Computed values

[optB88-vdW] rhombohedral Ir₂MgScY₄ in R3̄m: density of states within about 0.2 eV of the Fermi level = 0.825 states/eV per atom
[DFT (PBEsol)] L12 HfRh₃, under biaxial strain of -2.4% in the (001) plane: density of states within about 0.2 eV of the Fermi level = 0.883 states/eV per atom, mean Fermi velocity = 4.385 10⁵ m/s, energy relative to the unstrained cell = 20.69 meV/atom, mean in-plane stress, positive in tension = -9.616 GPa